DFT results

Crystal; Symmetry; Case; Functional; Result
potassium lithium telluride (KLiTe); P4/nmm, no. 129; +3% biaxial strain in (001), no Poisson relaxation; GGA-PBEsol; "mean distance to the nearest neighbour 3.099 Å; shortest distance from Li to its first shell of neighbours 2.881 Å; longest distance from Li to its first shell of neighbours 2.881 Å"
Ta2W2Mo intermetallic; Fmm2, no. 42; -2.4% strain along the [001] axis, no transverse cell relaxation; GGA-PBEsol; "mean distance to the nearest neighbour 2.683 Å; shortest distance from Ta to its first shell of neighbours 2.706 Å; longest distance from Ta to its first shell of neighbours 3.247 Å"